Calculated properties

At the HSE06 level, tetragonal Br2CsNa [P4/nmm] (biaxially strained by +1.5% in the (001) plane, cell otherwise fixed) shows an electron band mass of 0.38 mₑ.